Computed values

Within r²SCAN, the (010) surface plane of orthorhombic NaKGeO3 (#33) (K-terminated, with O beneath) is found to have a surface energy of 0.53 J m⁻².
The (10-1) surface plane of monoclinic GeS2O6 (#14) (O-terminated, with O and O beneath) was studied in r²SCAN, where its surface energy equals 0.74 J m⁻².
The (010) surface plane of orthorhombic MgB2C2 (#58) (terminated by a half-occupied layer of Mg, with BC beneath) was studied in r²SCAN, where its surface energy equals 1.51 J m⁻².
The (11-2) surface plane of monoclinic Ti2La2SiO9 (#12) (O-terminated, with O and 2 O beneath) was studied in r²SCAN, where its surface energy equals 1.03 J m⁻².
Within r²SCAN, the (110) surface of B2 TaRu (Pm-3m) (ending in TaRu over TaRu) is found to have a surface energy of 2.08 J m⁻².
The (011) surface plane of orthorhombic Ag3NaO2 (#72) (terminated by a half-occupied layer of Na, with O beneath) was studied in r²SCAN, where its surface energy equals 0.88 J m⁻².
The (100) surface of NaInW2O8 (P2/c) (ending in half a plane of Na over O) was studied in r²SCAN, where its surface energy equals 0.59 J m⁻².
The (11-1) surface plane of monoclinic Ag3O4 (#14) (terminated by O (out of AgO), with Ag (out of AgO) and O beneath) was studied in r²SCAN, where its surface energy equals 0.77 J m⁻².